1. pristine GaN(10-10), C atom (bonded to 3 H and Si; one of 3 alike) of intact adsorbed SiMe3(NMe2), surface concentration Γ = 1.01 nm⁻²: r²SCAN+rVV10 (remark: at best metastable, as a reacted form is lower) shortest bond length C-H 1.09 Å, longest bond length C-H 1.10 Å, bond length C-Si 1.85 Å, height above the adsorbate-free surface's top heavy atom 3.1 Å